Computed values

Formula	Case	Theory	Remark	Mean polar off-centring of magnesium along the a axis [Å]	Mean Mg polar displacement along the b axis [Å]	Average c-axis polar displacement of magnesium atoms [Å]	Ionic polarization P_ion (nominal charges) [μC/cm2]
a (110) superlattice of rock-salt MgO and BeO	1 and 1 cation planes in turn, stress-free, space group P21, pseudocubic axes a ≤ b	DFT (LDA)	not checked against measurements; the rock-salt cell is probably only metastable	0.000	0.153	0.000	57.3